Relaxed structures from a DFT study of C on O's site next to Ta on Hf's site in HfZrO4 (Pc); polar orthorhombic phase, Hf and Zr in alternate (001) planes, on the O site with 2 Hf and 1 Zr at a mean 2.11 Å

They can include metastable forms, forms that only their symmetry keeps from distorting, and reference structures, such as a clean host or a free molecule. Many lattices were held, and may come from another functional. Learned potentials proposed many of the starting structures, and made any amorphous part.

A supercell with the defect (1 C, 23 Hf, 95 O, 1 Ta and 24 Zr atoms, net moment 1 μB), relaxed in HSE06:
144
Lattice="-5.2731 -10.1022 5.0861 -5.25 5.0511 -10.1482 5.2808 -5.0511 -10.1641" pbc="T T T"
Zr -0.143 -1.19 -17.806
O -1.391 0.221 -16.498
O -1.371 -4.866 -16.448
C -0.661 -2.289 -15.906
Hf -2.432 -6.235 -15.213
Ta 0.206 -3.915 -15.217
Hf -2.448 -1.14 -15.216
O -3.788 -5.213 -13.956
O -1.122 -4.857 -13.98
O -1.189 0.194 -13.968
O -3.84 -0.161 -13.94
O -4.54 -7.911 -13.423
O -1.905 -7.219 -13.42
O -4.561 -2.872 -13.411
O 0.688 -2.939 -13.445
O -1.98 -2.119 -13.32
Zr -2.763 -8.919 -12.68
Zr -5.406 -6.233 -12.675
Zr -0.119 -6.249 -12.674
Zr 2.505 -3.873 -12.696
Zr -2.777 -3.843 -12.658
Zr -0.157 -1.204 -12.715
Zr -2.774 1.187 -12.678
O -4.025 -10.319 -11.412
O -1.395 -9.924 -11.408
O -4.036 -5.232 -11.401
O 1.236 -5.231 -11.407
O -1.4 -4.878 -11.417
O 3.869 -4.87 -11.43
O -4.027 -0.183 -11.389
O -1.388 0.183 -11.413
O -3.343 -7.918 -10.873
O -0.709 -7.254 -10.871
O -5.968 -7.241 -10.862
O 1.922 -2.854 -10.891
O -5.976 -2.195 -10.856
O -0.706 -2.201 -10.875
O -3.338 2.203 -10.886
O -3.346 -2.864 -10.845
Hf -5.078 -8.94 -10.158
Hf 2.822 -6.219 -10.168
Hf 0.191 -3.873 -10.15
Hf -2.434 -1.175 -10.151
Hf -2.44 -11.287 -10.142
Hf 0.199 -8.928 -10.142
Hf -2.443 -6.233 -10.147
Hf -5.08 -3.879 -10.137
Hf -5.065 1.182 -10.136
O -3.832 -10.299 -8.891
O -1.188 -9.936 -8.893
O -3.818 -5.238 -8.883
O 1.441 -5.236 -8.89
O -6.449 -4.873 -8.874
O -1.189 -4.877 -8.892
O 4.061 -4.853 -8.919
O -3.812 -0.189 -8.862
O -6.441 0.183 -8.861
O -1.19 0.184 -8.89
O -4.554 -7.931 -8.351
O 3.349 -7.234 -8.387
O 0.711 -2.868 -8.361
O -1.918 -2.183 -8.353
O -4.505 2.204 -8.397
O -1.927 -12.277 -8.334
O 0.72 -7.924 -8.342
O -7.184 -7.228 -8.338
O -1.917 -7.24 -8.35
O -4.558 -2.879 -8.335
O -7.186 -2.175 -8.333
Zr -0.14 -11.284 -7.603
Zr -2.787 -8.928 -7.611
Zr 2.502 -8.9 -7.595
Zr -5.411 -6.247 -7.601
Zr -0.149 -6.237 -7.608
Zr -8.041 -3.87 -7.596
Zr -2.779 -3.868 -7.609
Zr 2.483 -3.862 -7.62
Zr -5.414 -1.199 -7.601
Zr -0.148 -1.184 -7.614
Zr -2.78 1.186 -7.6
O -4.043 -10.294 -6.342
O 1.237 -10.277 -6.331
O -1.403 -9.917 -6.335
O -9.303 -5.226 -6.323
O -4.039 -5.233 -6.327
O 1.22 -5.222 -6.335
O -6.673 -4.873 -6.32
O -1.412 -4.872 -6.332
O -4.078 -0.153 -6.308
O -1.416 0.166 -6.338
O -0.715 -12.294 -5.796
O -3.349 -7.91 -5.802
O 1.925 -7.89 -5.797
O -5.981 -7.249 -5.783
O -0.711 -7.247 -5.791
O -8.614 -2.844 -5.792
O -3.356 -2.842 -5.804
O 1.912 -2.849 -5.803
O -5.985 -2.204 -5.789
O -0.716 -2.203 -5.804
O -3.327 2.12 -5.696
Hf 0.189 -13.969 -5.072
Hf -2.449 -11.279 -5.076
Hf -5.079 -8.935 -5.075
Hf 0.191 -8.922 -5.065
Hf -7.712 -6.228 -5.056
Hf -2.448 -6.233 -5.068
Hf -5.079 -3.88 -5.067
Hf 0.182 -3.874 -5.067
Hf -2.432 -1.191 -5.059
O -3.827 -10.28 -3.815
O -1.188 -9.923 -3.813
O -9.072 -5.198 -3.814
O -3.825 -5.234 -3.805
O -6.45 -4.875 -3.799
O -1.201 -4.873 -3.809
O -3.786 -0.219 -3.78
O -1.178 0.175 -3.814
O -1.931 -12.273 -3.27
O -4.562 -7.924 -3.269
O -1.931 -7.23 -3.267
O -4.557 -2.879 -3.269
O 0.711 -2.858 -3.281
O -1.913 -2.193 -3.277
O -7.196 -7.226 -3.244
Zr -2.79 -8.916 -2.529
Zr -5.416 -6.239 -2.521
Zr -0.157 -6.232 -2.524
Zr -2.784 -3.871 -2.527
Zr -0.144 -1.184 -2.531
O -4.051 -10.279 -1.255
O -1.419 -9.917 -1.252
O -4.047 -5.234 -1.243
O -1.415 -4.87 -1.246
O -3.359 -7.899 -0.716
O -6 -7.259 -0.715
O -3.364 -2.847 -0.728
O -0.724 -2.197 -0.725
Hf -2.453 -11.283 0.011
Hf -5.084 -8.926 0.013
Hf -2.455 -6.225 0.017
O -3.826 -10.274 1.269
O -3.823 -5.219 1.28
O -4.566 -7.916 1.808
